DFT results

Calculations on NaH₃N₃C₃O₃Cl (R3m, no. 160) (under biaxial strain of -1.5% in the (0001) plane) with DFT (r2SCAN) yield a low-frequency dielectric constant of 4.